transition-state theory on optB88-vdW//r2SCAN+rVV10 run on bare tungsten(110), reaction LaCp3 → C15H14La* + H* (by C-H scission; LaCp3 = tris(cyclopentadienyl)lanthanum), in-plane cell area 1.13 nm², pressure of the gas 10 Pa (remark: r2SCAN+rVV10 missed its lab check on sticking probabilities; crowded by its periodic images) finished: log10 of the reverse rate constant in s⁻¹ (250 °C) = 2.4, log10 of the reaction probability per collision (250 °C) = 0.0
transition-state theory on optB88-vdW//r2SCAN+rVV10 run on bare ruthenium(0001), reaction RuO4 → RuO3* + O* at a full inhibitor layer of benzenethiol (bound by PhSH → C6H5* + S* + ½ H2; 1.9 per nm²), in-plane cell area 1.57 nm², pressure of the gas 10 Pa (remark: not checked against measurements; other bonds change too; with estimated vibrations) finished: log10 of the reverse rate constant in s⁻¹ (250 °C) = -1.8
transition-state theory on rev-vdW-DF2//r2SCAN+rVV10 run on non-crystalline Al₂O₃ with 7.2 surface OH groups per square nanometer, reaction [C2H5O]* + MoCl5 → Cl* + [C2H5O]MoCl4 at a full inhibitor layer of ethanol (bound by EtOH + OH* → C2H5O* + H2O; 5.4 per nm²), in-plane cell area 1.11 nm², pressure of the gas 10 Pa (remark: not checked against measurements; from a constrained structure, not a true saddle; in the adsorbed product the ligand only bridges to the surface; one patch of a glass that a learned potential made; the slab has a lower form; with estimated vibrations) finished: log10 of the reverse rate constant in s⁻¹ (400 °C) = 3.2
transition-state theory on r2SCAN+rVV10 run on bare molybdenum(110), reaction [C4H10N]* + MoCl5 → Cl* + [C4H10N]MoCl4 at a full inhibitor layer of butylamine (bound by BuNH2 → C4H10N* + ½ H2; 5.9 per nm²), in-plane cell area 1.54 nm², pressure of the gas 10 Pa (remark: not checked against measurements; each molecule is taken to wait as the bound ion; from a constrained structure, not a true saddle; the top may be a constrained point on the way into the layer; with estimated vibrations) finished: log10 of the reverse rate constant in s⁻¹ (400 °C) = 0.3, log10 of the reaction probability per collision (400 °C) = -7.2
transition-state theory on optB88-vdW//r2SCAN+rVV10 run on clean TiN (100) facet, reaction MoO2Cl2 → MoO2Cl* + Cl* at a full inhibitor layer of benzenethiol (bound by PhSH → C6H5S* + ½ H2; 2.8 per nm²), in-plane cell area 1.78 nm², pressure of the gas 10 Pa (remark: not checked against measurements; from a constrained structure, not a true saddle; the inhibitors move aside, over an unknown barrier; with estimated vibrations) finished: log10 of the reverse rate constant in s⁻¹ (400 °C) = 11.0, log10 of the forward rate per site in s⁻¹, ignoring the reverse reaction (400 °C) = 4.2
transition-state theory on optB88-vdW//r2SCAN+rVV10 run on clean a-HfO₂ surface, reaction Hf(NMe2)4 → Hf(NMe2)3* + NMe2* (Hf(NMe2)4 = tetrakis(dimethylamido)hafnium), in-plane cell area 1.19 nm², pressure of the gas 10 Pa (remark: r2SCAN+rVV10 missed its lab check on sticking probabilities; one patch of a glass that a learned potential made; other bonds change too) finished: log10 of the reverse rate constant in s⁻¹ (250 °C) = 2.7, log10 of the reaction probability per collision (250 °C) = 0.0